Simulation summary

rev-vdW-DF2 predicts that a SiH<sub>3</sub> adsorbate on Si-terminated CoSi<sub>2</sub>(111) bearing 9.9 Cl atoms nm⁻² (A = 1.12 nm²) (remark: the surface itself rearranges; the layer rearranges into a lower form than its reference; an adsorbed state may be short-lived; the layer has a lower arrangement that the search missed; may include a further rebuilding of the surface) has a shortest bond from adsorbate Si to surface Si of 2.43 Å and a longest Si-H bond length within the adsorbate of 1.49 Å.